First-principles data

barium aluminum oxide (BaAl2O4) (P-31m) by r2SCANh => net spin moment 0.00 μB/atom
Ta3Co2Au3 intermetallic (P4/mmm) by DFT (r2SCAN) => net spin moment 0.00 μB/atom
Sr19CuIn12 intermetallic (Pm) by DFT (r2SCAN) (remark: the magnetic order is undecided) => net spin moment 0.00 μB/atom
LuHf2Pt3Sn2Bi (C222_1) by DFT (r2SCAN) => net spin moment 0.00 μB/atom
Tl4In2Cr3Ti3Se16 (P-1) by DFT (r2SCAN) (remark: the magnetic order is undecided) => net spin moment 0.10 μB/atom
CsTlLa2Th2Ti2O12 (P4mm) by DFT (r2SCAN) => net spin moment 0.00 μB/atom
NaLiCu4Sn2 (P-3m1) by r2SCAN+rVV10 => net spin moment 0.00 μB/atom
Ga3As2P (Cmc21) by HSE06+D3 => net spin moment 0.00 μB/atom
calcium magnesium tin sulfide (CaMgSnS4) (Pnma) by r2SCAN+rVV10 => net spin moment 0.00 μB/atom
TlRhO2(OH)2 (Pc) by r2SCAN+rVV10 => net spin moment 0.00 μB/atom
calcium gallium oxide (CaGa2O4) (Fd-3m) by DFT (r2SCAN) => net spin moment 0.00 μB/atom
potassium thallium indium telluride (KTl3In4Te8) (P422) by r2SCAN+rVV10 => net spin moment 0.00 μB/atom
rubidium titanium oxide (RbTi5O8) (Pm) by DFT (r2SCAN) (remark: the magnetic order is undecided) => net spin moment 0.07 μB/atom
Ba2LaSc4In3O2 (I4/mmm) by DFT (r2SCAN) => net spin moment 0.00 μB/atom
Mo2O3 (Ia-3) by r2SCAN+U => net spin moment 0.00 μB/atom
CuInZrSe2S (P-3m1) by r2SCAN+rVV10 => net spin moment 0.00 μB/atom
lead cadmium hafnium oxide (PbCd2HfO6) (R3) by DFT (r2SCAN) => net spin moment 0.00 μB/atom
La11TcTe12S6 (Cm) by r2SCANh => net spin moment 0.00 μB/atom
scandium titanium tungsten carbide (Sc6Ti20WC26) (R-3m) by DFT (r2SCAN) => net spin moment 0.00 μB/atom
Hf2ZrPbB5 (Cmcm) by DFT (r2SCAN) => net spin moment 0.00 μB/atom
hafnium tantalum carbide (Hf2TaC3) (I4/mmm) by DFT (r2SCAN) => net spin moment 0.00 μB/atom
Ta6Pd16Si7 (Fm-3m) by DFT (r2SCAN) => net spin moment 0.00 μB/atom
nickel gallium antimonide (NiGaSb) (F-43m) by DFT (r2SCAN) => net spin moment 0.00 μB/atom
lutetium copper zinc selenide (LuCuZnSe3) (R3m) by DFT (r2SCAN) => net spin moment 0.00 μB/atom
Au3WSbTe3 (R3m) by r2SCAN+rVV10 => net spin moment 0.00 μB/atom
Ba3PN (Pnma) by DFT (r2SCAN) => net spin moment 0.00 μB/atom
bismuth hafnium oxide (BiHf23O48) (Imm2) by DFT (r2SCAN) => net spin moment 0.00 μB/atom
Ba4AgTa3O12 (R-3) by DFT (r2SCAN) => net spin moment 0.00 μB/atom
Sr2CaO3 (Fddd) by r2SCAN+rVV10 => net spin moment 0.00 μB/atom
BaYPd2 (Pmmn) by DFT (r2SCAN) => net spin moment 0.00 μB/atom
Mg4Se3S (Pm-3m) by DFT (r2SCAN) => net spin moment 0.00 μB/atom
Ba3SiO (Pnma) by hybrid DFT (HSE06) => net spin moment 0.00 μB/atom